{"formula": "Zr3PtSe8", "sg": "P-3m1", "xc": "HSE06+D3(BJ)", "remark": "doubtful: the gap is so narrow that the bands may be crossed or inverted", "computed direct gap E_g,dir [eV]": 1.101}